Calculated properties

Hf5GaSn3 (No. 193) by r2SCAN -> DOS(EF) 0.53 per eV per atom
BaPd6Ga12 (No. 166) by r2SCAN -> DOS(EF) 0.26 per eV per atom
ScAuZn2 (F-43m) by r2SCAN -> DOS(EF) 0.39 per eV per atom
CoRh2Pt8 (No. 12) by r2SCAN -> DOS(EF) 1.17 per eV per atom